Calculated properties

When BeZnTeS (space group Cm) is calculated with B1WC, the calculated bandgap energy is 2.62 eV.

We ran DFT (LDA) on Hg5Se4Te (space group R3m) (-1.2% uniaxial strain along [0001]) and found that its calculated bandgap energy is 0.00 eV.

We ran DFT-PBEsol on BaTa2O6 (space group P-31m) and found that its calculated bandgap energy is 4.25 eV. When BaTa2O6 (orthorhombic) is measured, the band gap is 4.1 eV.

When NiPt (space group C2/m) is calculated with PBEsol+DMFT, the calculated bandgap energy is 0.00 eV. Measurements on Pt0.5Ni0.5 (alloy, disordered fcc, Fm-3m) find a band gap of 0 eV (a metal, no gap).

When NbP2 (space group C2/m) is calculated with HSEsol, the calculated bandgap energy is 0.00 eV.

We ran r²SCAN+D3(BJ) on FrAu2CuTe2 (space group C2/m) and found that its calculated bandgap energy is 1.13 eV.

We ran evGW@r²SCAN on Na2ZrCl6 (space group I4/m) and found that its calculated bandgap energy is 7.49 eV.

We ran SCAN on ordered Ga0.75Al0.25P (space group Cm) and found that its calculated bandgap energy is 1.02 eV.

When LaYV2O8 (space group I-4m2) is calculated with TM, the calculated bandgap energy is 3.04 eV.

When V3Ir5 (space group Amm2) is calculated with DFT-r2SCAN, the calculated bandgap energy is 0.00 eV.

When Sr3Ca3GeO8 (space group C2/m) (+3% biaxial strain in the (001) plane) is calculated with DFT-HSE06, the calculated bandgap energy is 3.45 eV.

When AuInS2 (space group P-4m2) is calculated with r²SCAN+SOC (remark: doubtful: so small a gap may close between the k-points), the calculated bandgap energy is 0.06 eV.